Computed values

r2SCAN meta-GGA gives Nb2ZrC3 [P-3m1] (using the Hf2ZrC3 cell parameters) a DOS within ~0.2 eV of E_F of 0.300 states/eV per atom, an intraband plasma frequency ω_p (isotropic average) of 5.067 eV, a Drude plasma frequency for light polarized in the basal plane of 5.265 eV, an unscreened plasma frequency along c of 4.646 eV, a ρ × λ (directional average) of 12.69 10⁻¹⁶ Ω m² and a ρλ figure of merit for basal-plane transport of 11.88 10⁻¹⁶ Ω m².
DFT (PBEsol) predicts that YCo2Ge2 [I4/mmm] has a DOS within ~0.2 eV of E_F of 0.671 states/eV per atom.
DFT-LDA gives ZrTaC2 [R-3m] a DOS within ~0.2 eV of E_F of 0.280 states/eV per atom and an average band velocity magnitude at E_F of 7.316 10⁵ m/s.
WC predicts that WNbCSi [P3m1] has a DOS within ~0.2 eV of E_F of 0.669 states/eV per atom and an average band velocity magnitude at E_F of 2.931 10⁵ m/s.
DFT (PBEsol) gives hexagonal WC [P-6m2] (ε_[0001] = -1.2%, uniaxial) a DOS within ~0.2 eV of E_F of 0.152 states/eV per atom, an average band velocity magnitude at E_F of 5.387 10⁵ m/s, an intraband plasma frequency ω_p (isotropic average) of 3.451 eV, a Drude plasma frequency for light polarized in the basal plane of 3.609 eV, an unscreened plasma frequency along c of 3.112 eV and a ρ × λ (directional average) of 23.26 10⁻¹⁶ Ω m².
r2SCAN meta-GGA gives nickeline (NiAs) [P6_3/mmc] a DOS within ~0.2 eV of E_F of 0.494 states/eV per atom.
DFT-LDA predicts that MgCNi3 [Pm-3m] (at 12 GPa) has a DOS within ~0.2 eV of E_F of 0.823 states/eV per atom.
DFT (PBE) predicts that rock-salt HfC [Fm-3m] (at 8 GPa) has a DOS within ~0.2 eV of E_F of 0.136 states/eV per atom.
DFT-LDA predicts that L12 AuCu3 [Pm-3m] (at 4 GPa) has a DOS within ~0.2 eV of E_F of 0.264 states/eV per atom.
r2SCAN meta-GGA gives gamma-MoC a DOS within ~0.2 eV of E_F of 0.186 states/eV per atom and an average band velocity magnitude at E_F of 5.897 10⁵ m/s.
AM05 gives AgTi3 [I4/mmm] (using the AgAl3 cell parameters) a DOS within ~0.2 eV of E_F of 1.562 states/eV per atom and an average band velocity magnitude at E_F of 1.782 10⁵ m/s.
r2SCAN meta-GGA predicts that antiperovskite Sc3InC [Pm-3m] has a DOS within ~0.2 eV of E_F of 0.105 states/eV per atom.
r2SCAN meta-GGA gives Na2F [P-3m1] a DOS within ~0.2 eV of E_F of 0.141 states/eV per atom, an intraband plasma frequency ω_p (isotropic average) of 3.965 eV, a Drude plasma frequency for light polarized in the basal plane of 4.828 eV, an unscreened plasma frequency along c of 0.743 eV, a ρ × λ (directional average) of 28.44 10⁻¹⁶ Ω m² and a ρλ figure of merit for basal-plane transport of 19.18 10⁻¹⁶ Ω m².
DFT (PBE) gives In2NSb [P-4m2] a DOS within ~0.2 eV of E_F of 0.424 states/eV per atom and an average band velocity magnitude at E_F of 4.655 10⁵ m/s.
rSCAN gives gray tin (Sn) (+3% (001) biaxial strain) a DOS within ~0.2 eV of E_F of 0.049 states/eV per atom.
WC predicts that alpha-Ti [P6_3/mmc] (+1.6% (0001) biaxial strain) has a DOS within ~0.2 eV of E_F of 1.071 states/eV per atom, an average band velocity magnitude at E_F of 2.736 10⁵ m/s, an energy relative to the unstrained structure of 5.539 meV/atom and a mean in-plane stress (negative in compression) of 3.337 GPa.
DFT (PBEsol) gives RbS2 [I4/mmm] a DOS within ~0.2 eV of E_F of 1.082 states/eV per atom, an average band velocity magnitude at E_F of 2.563 10⁵ m/s, a single-crystal elastic constant C11 of 23.46 GPa, a single-crystal elastic constant C12 of 22.49 GPa, a single-crystal elastic constant C13 of 1.12 GPa and a single-crystal elastic constant C33 of 50.07 GPa.
DFT-LDA predicts that WSiC2 [P3m1] has a DOS within ~0.2 eV of E_F of 0.256 states/eV per atom and an average band velocity magnitude at E_F of 4.671 10⁵ m/s.
r2SCAN meta-GGA predicts that face-centered cubic Ir has a DOS within ~0.2 eV of E_F of 0.896 states/eV per atom and an average band velocity magnitude at E_F of 8.061 10⁵ m/s.
As measured, Pb (Fm-3m) at ambient pressure has a shear modulus of 5.59 GPa (293 K, typical value) and a C12 of 42.3 GPa (single crystal). As measured, Pb (fcc, Fm-3m) at ambient pressure has a Young's modulus of 15.9 GPa and a C11 of 48.3 GPa (single crystal, 298 K). DFT (PBEsol) gives Pb [Fm-3m] (at 2 GPa) a DOS within ~0.2 eV of E_F of 0.478 states/eV per atom, an average band velocity magnitude at E_F of 14.68 10⁵ m/s, an arithmetic mean of the Voigt and Reuss shear moduli of 14.09 GPa, an isotropic Young's modulus in the Voigt–Reuss–Hill (VRH) scheme of 39.02 GPa, a single-crystal elastic constant C11 of 65.37 GPa and a single-crystal elastic constant C12 of 52.21 GPa.
r2SCAN meta-GGA gives B2 NiAl [Pm-3m] (at 7.5 GPa) a DOS within ~0.2 eV of E_F of 0.386 states/eV per atom and an average band velocity magnitude at E_F of 7.711 10⁵ m/s.
PBE+SOC predicts that TaNb3 [P4/mmm] (using the TaMo3 cell parameters) has a DOS within ~0.2 eV of E_F of 1.299 states/eV per atom and an average band velocity magnitude at E_F of 5.112 10⁵ m/s.
DFT-LDA gives B2 YAg a DOS within ~0.2 eV of E_F of 0.662 states/eV per atom and an average band velocity magnitude at E_F of 5.415 10⁵ m/s.
DFT (PBE) gives NbWSi4 [Cmmm] a DOS within ~0.2 eV of E_F of 0.253 states/eV per atom.